{"compound": "SiClCH₃ adsorbed on the Cu(111) surface", "method": "rev-vdW-DF2", "closest Si(ads)–Cu(surf) contact [angstrom]": 2.30, "C-H bond length of the adsorbed species [angstrom]": 1.10, "C-Si bond length of the adsorbed species [angstrom]": 1.88, "Si-Cl bond length of the adsorbed species [angstrom]": 2.13}